{"formula": "an O vacancy near the interface of amorphous Al2O3 on amorphous InGa3Zn2O8", "case": "2.0 Å into the amorphous Al2O3 from interface 1", "xc": "r2SCAN", "remark": "one site in one model; one charge is only metastable; includes a wider rearrangement of the stack; an unsure charge correction; a lower structure may be missing; the same calculation in HSE06 missed its lab check", "E(+2/+1) − EV, with EV of amorphous InGa3Zn2O8 [eV]": 3.15, "E(+2/0) − EV, with EV of amorphous InGa3Zn2O8 [eV]": 2.41}
{"formula": "an O vacancy with added 2 F near the interface of amorphous HfO2 on amorphous InGa3Zn2O8", "case": "0.1 Å into the amorphous HfO2 from interface 2", "xc": "HISS", "remark": "one site in one model; includes a wider rearrangement of the stack; the same calculation in HSE06 missed its lab check", "E(+2/0) − EV, with EV of amorphous InGa3Zn2O8 [eV]": 1.61}